Task: estimate the r2SCAN+rVV10 result for the reaction Al* + F* + HBr(g) → AlBr* + HF(g) at a top Al atom (originally bonded to 3 F and 3 O) on fluorinated α-Al₂O₃ (0001) surface with an F coverage of 10.2 nm⁻² (in a rebuilt form of the surface, 1.37 nm² cell) (remark: not checked against measurements; the starting site has a lower form; the surface has many rebuilt forms, and lower ones may exist).
Answer: reaction energy of the ligand's uptake 0.28 eV

Q: What does RPBE//r2SCAN+rVV10 give for the reaction HfBr2* + F* + HBr(g) → HfBr3* + HF(g) at a top Hf atom (originally bonded to 5 F and 1 O) on amorphous HfO₂ with 6.7×10¹⁴ F atoms/cm² (1.19 nm² cell) (remark: not checked against measurements; a state may be metastable; one patch of a glass that a learned potential made; the surface is metastable, as it has a lower form)?
A: The reaction energy of the ligand's uptake is 0.41 eV.

Q: What does ωB97M-V//r2SCAN+rVV10 give for the reaction Al(HCOO)2* + F* + HCOOH(g) → Al(HCOO)3* + HF(g) at a top Al atom (originally bonded to 5 F) on (011̄2) surface of α-AlF₃ at its pentacoordinate site (1.92 nm² cell) (remark: not checked against measurements; a state may be metastable)?
A: The reaction energy of the ligand's uptake is 1.35 eV.

Q: What does r2SCAN+rVV10 give for the reaction ZrCl3* + F* + HCl(g) → ZrCl4* + HF(g) at the added Zr atom (originally bonded to 6 F) on β-ZrF₄(100) with one extra ZrF₄ unit (1.54 nm² cell) (remark: not checked against measurements; a state may be metastable)?
A: The reaction energy of the ligand's uptake is 0.53 eV.